r2SCAN run on rhombohedral ScMg2Co9 [R-3m] finished: DOS at the Fermi level = 0.72 per eV per atom
r²SCAN+rVV10 run on monoclinic Ba2Cu2PuSe5 [C2/m] finished: energy above the convex hull = 0.0 meV per atom, E_coh per atom = 4.57 eV/atom, density ρ = 6.74 g/cm^3
r2SCAN run on hexagonal HoCuPb [P63mc] (remark: metallic, and in good metals electrons carry most of the heat) finished: B/G ratio = 1.52, longitudinal sound velocity = 3.69 km/s, S-wave velocity V_S = 2.18 km/s, average sound velocity = 2.42 km/s, Debye temperature (Θ_D) = 257 K, minimum lattice thermal conductivity = 0.57 W m⁻¹ K⁻¹
r²SCAN+rVV10 run on orthorhombic AuTeO4 [Cmmm] finished: visible light transmission (VLT) through a 10 nm film = 69 %, hyperbolic window width = 0.22 eV, mean imaginary part of the interband dielectric function from 800 to 2500 nm = 1.2